DFT results

Task: estimate the r2SCAN+U result for SrV2F6 (space group P-31m).
Answer: volume per atom 14.8 Å³/atom

Task: estimate the r2SCAN+U shifted to the HSE06 gap result for K2WCl2F4 (space group C2/m).
Answer: 589 nm refractive index for polarization 25° off the c-axis 1.61, n (E ∥ b, λ = 589 nm) 1.63 and refractive index for 589 nm light polarised at an angle of 22° to the a-axis 1.76

Q: What does r2SCAN give for tetragonal YRu4Si2 (space group P4_2/mnm)?
A: The shear modulus is 69.3 GPa, the modulus of elasticity is 188 GPa, the Poisson's coefficient ν is 0.36, the theoretical density is 8.51 g/cm3, the modulus of hydrostatic compression is 217 GPa and the universal elastic anisotropy (A_U) is 1.9.

Task: estimate the r2SCAN result for hexagonal AcPdGa (space group P-6m2).
Answer: real part of the dielectric function at 633 nm -12 and dielectric loss factor ε″ at 633 nm wavelength 11

Task: estimate the r2SCAN result for Li4HfS4 (space group C2/m).
Answer: E_above_hull 42 meV atom⁻¹, cohesive energy 4.34 eV/atom, theoretical density 3.24 g/cm3 and formation energy with SOC -1.620 eV/atom

Q: What does r2SCAN+U give for trigonal Sr3Fe2ScO9 (space group P-3m1)?
A: The density of states at the Fermi level is 0.16 per eV per atom.

Q: What does r2SCAN give for CaBiO3 (space group Pnma)?
A: The volume per atom is 14.8 Å³/atom.

Q: What does r2SCAN shifted to the HSE06 gap give for tetragonal Zn(BH4)2 (space group I4_122)?
A: The refractive index extrapolated to infinite wavelength is 1.46, the optical dielectric constant is 2.14, the 589 nm refractive index is 1.48, the double refraction at long wavelengths is 0.026, the birefringence at 589 nm is 0.029 and the Abbe number (ν_d) is 44.